Compound, Symmetry, System, Theory, Remark, Result, experiment
RuO₃(OH) on the (101̄1) surface of ruthenium, -, -, rev-vdW-DF2, a bond is so stretched that an adsorbate may be little more than its pieces, "net Bader charge of the adsorbate -2.01 e; adsorbate-induced work function change, one adsorbate per 0.93 nm² -0.07 eV; highest harmonic wavenumber of the adsorbate 3566 cm^-1", -
densified SiO₂ glass, -, "one Ar atom, deepest energy well in a single cell, centered 2.77 Å from the closest atom of the undisturbed matrix, with a closest contact of 2.89 Å between Ar and O", r2SCAN on r2SCAN+rVV10 geometries, not checked against measurements; the glass is a bond-switching model, "dissolution energy (referenced to the free gas, negative if favorable) 0.29 eV", -
"Si(100)-(2×1), with one H on each dimer atom", -, "O atom (in C5H6F3O2; bonded to H and C; donating an H bond to O) of reacted trifluoroacetylacetone (enol) (turned into C5H6F3O2 (with H from the slab, on Si)), coverage 0.85 per nm²", PBEsol ΔSCF on r2SCAN+rVV10 geometries, "its lab check passed, but had no case like this; other products may be lower", "O 1s BE (vs. E_vac of the adsorbate-free surface, one-point calibration to experiment) 537.60 eV", -
a-InGaZnO₄, -, "O atom (bonded to 1 In and 3 Zn; 2.32 Å from the defect) at an O vacancy holding one H (charge -1; as H on metal; the missing O was bonded to 1 In and 3 Zn; nearest metals In at 1.4 Å, Zn at 2.2 Å, Zn at 2.4 Å, Zn at 3.0 Å and In at 3.2 Å)", HSE06 on r2SCAN geometries, "such values missed their lab check; a learned potential made the glass; metals trap two of the electrons, and in HSE06 such forms are almost never as stable as charge +1; includes a lasting rearrangement of the glass", ¹⁷O quadrupole coupling constant (C_Q) -2.69 MHz, -
AlH₂(N(CH₃)₂)(a) → AlH(N(CH₃)₂)(a) + H(a) on RuAl (100) with Al termination, -, -, harmonic transition-state theory on rev-vdW-DF2, this method missed its lab check on barriers, "log10(kf/s⁻¹) at 200 °C 4.3; log10(kf/s⁻¹) at 300 °C 5.9; log10(kf/s⁻¹) at 400 °C 7.0; log10 of the site-normalized backward rate constant in s⁻¹ at unit coverages, 300 °C 10.1; log10 of the reactive sticking probability at 300 °C 0.0", -
"acetylacetone (enol) adsorbed on hydroxylated monoclinic HfO2(-111), with 2.3 terminal OH, 2.3 bridging OH and 2.3 H2O per nm²", -, "undissociated, 0.76 molecules/nm²", HSE06-D3//r2SCAN+rVV10, "not checked against measurements; at best metastable, as a reacted form is lower in r2SCAN+rVV10", "adsorption energy, defined as E(adsorbate/surface) − E(surface) − E(free adsorbate) -1.23 eV", -
TiO, P-62m, -, RPBE//rev-vdW-DF2, not checked against measurements, ΔEf -2.35 eV per atom, TiO (α): formation enthalpy = -519 kJ/mol (298 K)
BeTe, F-43m, "coherent twin boundary on (111), a rotation twin", HSE06 on r2SCAN geometries, not checked against measurements, fault energy per unit area 11.5 mJ/m², -
gas-phase reaction Ti(NMe2)3(OiPr) → Ti(NMe2)2(OiPr) + NMe2, -, -, CCSD(T)//PBE0-D3(BJ), not checked against measurements, bond dissociation enthalpy (BDE) at 298 K 340.4 kJ mol⁻¹, -
adsorbed Mo(CO)₃ on Si-terminated Mo₅Si₃(110), -, -, r2SCAN+rVV10//rev-vdW-DF2, the same calculation in rev-vdW-DF2 missed its lab check, "E_f (vs. Mo(s), CH₄(g), H₂O(g), H₂(g)) 4.93 eV", -
hydroxylated α-Al₂O₃(0001) surface with 15.3 bridging OH groups per nm², -, "band of the Al-O stretch of OH bonded to two Al (the lower in wavenumber of 2 such; 2 modes per cell) at the reacting site after the step O-H* + MoOCl4 → O-MoOCl3* + HCl, 1.4 nm² surface cell", rev-vdW-DF2, the product may have lower forms, average length of the stretching bonds 1.813 Å, -
"Se–Sr pair (neutral atoms, isolated)", -, "state: lowest found, energy reference: free atoms", scalar-relativistic ωB97M-V, not checked against measurements, V(r = 0.7 Å) 641.3 eV; V(r = 0.8 Å) 393.3 eV; V(r = 0.9 Å) 254.9 eV; V(r = 1 Å) 170.1 eV; V(r = 1.1 Å) 114.9 eV; V(r = 1.2 Å) 77.67 eV, -
gas-phase dissociative ionization e⁻ + SnCl4(SMe2) → SnCl4 + Me2S⁺ + 2 e⁻, -, -, PBE0-D3(BJ)//ωB97X-D3(BJ), not checked against measurements, thermochemical threshold Eth(0 K) 9.00 eV, -
"H-covered Ge(001)-2×1, with its top layer of Si", -, "band of the twist of SiH2 bonded to two Ge (2 modes per cell) at the reacting site before the step H* + H* → H2(g) (with both atoms from the first of two neighbouring top atoms that aren't dimerised (SiH-H and SiH-H); each site atom also has an outer H), 2.6 nm² surface cell", PBEsol, "not checked against measurements; rough, from few k-points", sum of the two in-plane components of the infrared intensity per cell 58 km/mol, -
CH₃CHCH* dissociation to CH₃CCH* + H* at the (321) surface of molybdenum, -, -, harmonic transition-state theory on rev-vdW-DF2, this method missed its lab check on barriers; no saddle was found on the path, "log10(kf/s⁻¹) at 200 °C 12.0; log10(kf/s⁻¹) at 300 °C 12.4; log10(kf/s⁻¹) at 400 °C 12.8; log10 of the site-normalized backward rate constant in s⁻¹ at unit coverages, 300 °C 2.5", -
gas-phase abstraction reaction of AlH(CH₃)₂ with NH₂ to give AlH(CH₂)(CH₃) and NH₃, -, -, PW6B95-D3(BJ)//ωB97X-D3(BJ), the same calculation in ωB97M-V missed its lab check on activation energies; the saddle lies below the separated products, activation enthalpy at 298 K relative to the separated reactants on the doublet surface -37.7 kJ mol⁻¹, -
"stepped Si(001)-(2×1) with nonrebonded SB steps, H-terminated except at the reaction site", -, "reaction Br* + H* → HBr(g) (recombinative desorption) at two neighbouring atoms of a step's edge (Ge-Br and Ge-H), 4.73 nm² supercell", HSE06-D3(BJ)//r2SCAN+rVV10, "r2SCAN+rVV10 missed its lab check on barriers; a spin crossing wasn't calculated; a state with two lone dangling bonds may have a lower, spin-polarized form; the saddle may be that of another motion", activation energy Ea 2.44 eV; reverse reaction barrier relative to the adsorbed product state 0.03 eV, -
wurtzite ZnO, P63mc, "Cu on Zn's site next to a vacancy of Zn, charge 0, spin 3/2, about C1 symmetry, nucleus: O with 1 Cu at 1.82 Å and 2 Zn at 1.95 Å, 1.82 Å from the atom with the most spin", PBEsol on HSE06 geometries, another electronic state than HSE06's; sensitive to the k-mesh, ¹⁷O isotropic hyperfine coupling constant -9.54 MHz; uniaxial hyperfine constant b of the oxygen-17 nucleus (A∥ = a + 2b) -9.52 MHz; ¹⁷O quadrupolar coupling constant CQ -3.08 MHz; Voronoi spin population of the atom 0.404 electrons, -
a-In-Ga-Zn-O (In:Ga:Zn = 2:3:1) containing an H_i defect, -, "174-atom cell, configuration 2, Fermi energy at the conduction band edge, ½H₂ reference", HSE06, a learned potential made the glass; not checked against measurements, "defect formation energy at the lowest-energy site, q = +1 -1.36 eV; formation energy at the most stable site in charge state -1 (hydride only at charge -1) 0.38 eV", -
"W4/MoS₂ monolayer, freestanding, with 1 in 16 top S atoms vacant", -, "lowest-energy structure found, unreacted with the surface", rev-vdW-DF2, the same calculation in r2SCAN+rVV10 missed its lab check; rests on an intact structure that is metastable against reacting with the surface, "energy per atom relative to the bulk metal 2.84 eV; per-atom atomization energy of the supported cluster, to free atoms and the bare surface 5.89 eV", -
Heusler AlHfPd₂, -, -, LAK, not checked against measurements; the lattice has imaginary phonons at 295 K in one or more functionals, ρλ at constant λ 11.9 ×10⁻¹⁶ Ω m², -
the gas-phase reaction TaCl4(NHiPr) → TaCl4(NH2) + propene, -, -, PBE0-D3(BJ), -, "absolute value of the TS imaginary frequency 429 cm^-1; r‡(C···H), breaking 1.150 Å; r‡(N···C), breaking 2.850 Å; N···H separation in the TS structure for the nascent bond 2.024 Å", -
gaseous Br2, -, name: bromine, r2SCAN-D4//ωB97X-D3(BJ), not checked against measurements, vertical electron affinity EA_v 1.49 eV; adiabatic EA 2.79 eV; vertical detachment energy of the anion 3.80 eV, -
W, #223, "vacancy-assisted Co migration, on the W sublattice, in a pair with one W vacancy", RPBE on r2SCAN geometries, -, Co magnetic moment at the saddle point 0.77 μB, -
bond scission of adsorbed CH₃N(CH₃)CH₂CN(CH₂)CH₃ that gives CH₃N(CH₂)CCH₂* and N(CH₃)₂* on the Si-terminated (111) surface of NiSi₂, -, -, r2SCAN+rVV10//rev-vdW-DF2, the same calculation in rev-vdW-DF2 missed its lab check, Ea from the adsorbed reactant 0.67 eV, -
"aqueous Si(OSiH₃)₃-OSiH₃ + HF + H₃O⁺ reaction (Si–O cleavage, SiO₂ cluster model)", -, "explicit solvation by 3 extra waters, 1 molar etchant in preassociated form, associative channel", LC-ωPBE-D3(BJ)/SMD//B3LYP-D4, this method missed its lab check, "ΔG of the reactant complex vs. separated reactants (25 °C) 38.5 kJ mol⁻¹; first transition-state Gibbs energy referenced to infinitely separated reactants (silicon–fluorine bond formation and 2 hydrogen transfers, 25 °C) 78.0 kJ mol⁻¹; relative Gibbs energy of intermediate 1 (adduct, 25 °C, separated reactants = 0) 74.6 kJ mol⁻¹; Gibbs free energy change from the separated reactants to the second intermediate, an adduct, at 25 °C 62.2 kJ mol⁻¹; relative Gibbs energy of the post-reaction complex (25 °C, separated reactants as zero) 30.8 kJ mol⁻¹", -
"zb-AlN:Mg,Ti with Mg on 8.33% and Ti on 8.33% of cation sites", -, "0 GPa, Al₄₀Mg₄Ti₄N₄₈ quasirandom supercell, single configuration", r2SCAN, not checked against measurements, "energy difference from the wurtzite phase, E − E_wurtzite 43.5 meV per formula unit", -
gaseous SiCl3(NSi2H6)⁻, -, "doublet, anion of: trichloro(disilylamino)silane", ωB97X-D3(BJ), -, Hirshfeld charge of the silicon centre 0.22 e; minimum Hirshfeld atomic charge q(Cl) -0.28 e; maximum Cl partial atomic charge (Hirshfeld) -0.22 e; Hirshfeld charge on the disilylamido ligand -0.45 e; Hirshfeld spin population on the central Si atom 0.54; minimum Hirshfeld spin population on any Cl atom 0.06, -
gas-phase negative-ion formation process GeS + e⁻ → S + Ge⁻, -, -, B2GP-PLYP-D3(BJ)//ωB97X-D3(BJ), not checked against measurements, thermochemical threshold Eth(0 K) 4.45 eV, -
aqueous cleavage of the B-N bond of B(OH)2-NHBH2 (a cluster model of boron nitride) by water (helped by H3PO4), -, "3 extra explicit H2O, [etchant] = 1 M, associative pathway", LC-ωPBE-D3(BJ)/SMD//B3LYP-D4, this method missed its lab check, "ΔG of the reactant complex vs. separated reactants (25 °C) 24.5 kJ mol⁻¹; relative Gibbs energy of TS1 (B-O formation, 25 °C, separated reactants taken as zero) 68.8 kJ mol⁻¹; relative Gibbs energy of intermediate 1 (adduct, 25 °C, separated reactants = 0) 61.7 kJ mol⁻¹; relative Gibbs energy of TS2 (2 H transfers, 25 °C, separated reactants = 0) 74.3 kJ mol⁻¹; Gibbs free energy change from the separated reactants to the second intermediate, an adduct, at 25 °C 53.0 kJ mol⁻¹; relative Gibbs energy of the post-reaction complex (25 °C, separated reactants as zero) -9.7 kJ mol⁻¹", -
gaseous W(O)Me, -, name: methyloxotungsten, B2GP-PLYP-D3(BJ)//ωB97X-D3(BJ), "the doublet is spin-contaminated, so the true gap may differ much", ΔE_elec (doublet − quartet) 0.17 eV, -
amorphous Ta2O5 with 4.7 OH per nm², -, "bis(ethylcyclopentadienyl)ruthenium adsorbed on a full inhibitor layer of ethanol (bound by EtOH + OH* → C2H5O* + H2O; 4.7 per nm²), less one molecule per cell,, 1.27 nm² cell, gas at 10 Pa", transition-state theory on optB88-vdW//r2SCAN+rVV10, not checked against measurements; one patch of a glass that a learned potential made; the slab has a lower form; with estimated vibrations, "log10(θ) at adsorption-desorption equilibrium for the intact molecule, 250 °C, reactions ignored -5.0", -